Simulation summary

crystal  space group  system  functional  result
Ag2GeS3  #9  +0.5% biaxial strain in the (010) plane  HSE06  longest Ge–neighbour distance in the first coordination sphere 2.340 angstrom; perpendicular strain ε⊥ along the (010) normal -0.365 %
Ir4CaSrGe4  #65  +1.5% biaxial strain in the (001) plane  r2SCAN  longest Ge–neighbour distance in the first coordination sphere 2.804 angstrom; perpendicular strain ε⊥ along the (001) normal -0.667 %
GeSiO4  #65  at 8 GPa  r2SCAN  longest Ge–neighbour distance in the first coordination sphere 1.891 angstrom; volume strain εV -2.669 %
ZrGeO4  Cmmm  -  HSE06  longest Ge–neighbour distance in the first coordination sphere 1.954 angstrom